{"compound": "Si2CN4 (silicon carbodiimide nitride)", "space_group": "No. 41", "system": "rhodium on the carbon site", "method": "r²SCAN", "shortest Rh–C separation, defect charge -4 [Å]": 1.96, "distance of the Rh atom from the lattice site, charge -4 [Å]": 1.80}